Calculated properties

## Y<sub>4</sub>MgAg<sub>2</sub>Zn (11-20) (R-3m), top layer Y<sub>4</sub>MgAg<sub>2</sub>Zn, then Y<sub>4</sub>MgAg<sub>2</sub>Zn
r2SCAN results
surface energy per unit area: 1.04 J m⁻²

## B1 strontium monotelluride, substitutional Sb on the Te site (Sb<sub>Te</sub>)
r2SCAN+rVV10 with HSE06 band edges results
ZPL energy for electron capture by the 0 charge state: 1.53 eV
reorganization energy for electron capture by the q = 0 defect: 0.35 eV
⟨ħω⟩ (e⁻ capture, initial q = 0): 16 meV
lower limit of the Huang-Rhys parameter for electron capture at q = 0: 21.7
classical barrier height E<sub>b</sub> for radiationless electron capture at defect charge 0: 0.98 eV
peak emission energy E<sub>em</sub> for electron capture at charge 0 (if radiative): 1.18 eV

## Sb<sub>2</sub>TeS<sub>2</sub> (R-3m)
HSE06 results
calculated band gap energy E<sub>g</sub> of the free-standing monolayer: 1.54 eV

## WTeO<sub>6</sub> (10-11) (R-3), top layer a half layer of Te, then O
r2SCAN results
energy of filled surface states above the top of the valence band: 0.87 eV
average surface stress (f<sub>xx</sub> + f<sub>yy</sub>)/2 (positive in tension): -1.3 N/m

## LiNbO3-type zinc metagermanate, substitutional Al on the Zn site (Al<sub>Zn</sub>)
HSE06 results
charge-state transition level (0/+) referenced to the VBM: 3.67 eV
charge-state transition level (0/+) under the CBM: 0.01 eV

## YNi<sub>3</sub>Al<sub>9</sub> (R32), neutral vacancy on the Y sublattice (V<sub>Y</sub>), Y-rich regime
r2SCAN results
formation energy before geometry optimization: 4.12 eV
total moment difference (final − initial): 0.0 μ_B

## alpha-GaPO4 (P3121), interstitial Li
r2SCAN with HSE06 band edges results
remark: further charges may be stable
charge-state transition level (0/+) referenced to the VBM: 5.04 eV
charge-state transition level (0/+) under the CBM: 1.64 eV

## beta-gallia (C2/m), Ca–Ge complex (Ca<sub>Ga</sub>–Ge<sub>Ga</sub>)
HSE06 results
total magnetization for charge state q = +1: 1 μ_B
total magnetization for charge state q = 0: 0 μ_B

## LaRh<sub>2</sub>P<sub>2</sub> (101) (P4/nmm), top layer P, then Rh
r2SCAN results
average surface stress (f<sub>xx</sub> + f<sub>yy</sub>)/2 (positive in tension): 0.9 N/m

## strontium pyrotantalate (110) (Cmcm), top layer SrO, then O, from the bulk band edges
r2SCAN results
electron affinity (EA): 2.01 eV

## HfO2 (Pca21), Ta on Hf's site next to Zr on Hf's site
PBE0 results
remark: some electrons of Ta_Hf–Zr_Hf(-4) may be the host's own; some electrons of Ta_Hf–Zr_Hf(-5) may be the host's own; Ta_Hf–Zr_Hf(-5) may not be converged
charge-state transition level (5−/4−) referenced to the VBM: 6.05 eV

## Co8Pt3 (C2/m), (010) surface, ending in Co8Pt3 over Co8Pt3
r2SCAN results
surface energy per unit area: 2.26 J m⁻²

## hexagonal lanthanum oxysulphide, neutral vacancy on the O sublattice (V<sub>O</sub>), O-rich regime
r2SCAN results
formation energy before geometry optimization: 6.89 eV
total moment difference (final − initial): 0.0 μ_B

## Aurivillius-phase calcium bismuth tantalate (Cmc2<sub>1</sub>), vacancy on the Ca sublattice (V<sub>Ca</sub>)
r2SCAN with HSE06 band edges results
charge-state transition level (2−/−) referenced to the VBM: 0.86 eV
charge-state transition level (2−/−) under the CBM: 3.39 eV

## Pr<sub>2</sub>Pd<sub>2</sub>In (110) (P4/mbm), top layer Pr, then 2 In
r2SCAN results
workfunction: 3.16 eV

## CsNa<sub>8</sub>B<sub>21</sub>O<sub>36</sub> (I-4), substitutional Ba on the Cs site (Ba<sub>Cs</sub>)
r2SCAN with HSE06 band edges results
charge-state transition level (0/+) referenced to the VBM: 5.31 eV
charge-state transition level (0/+) under the CBM: 1.24 eV
charge-state transition level (−/0) referenced to the VBM: 6.36 eV
charge-state transition level (−/0) under the CBM: 0.20 eV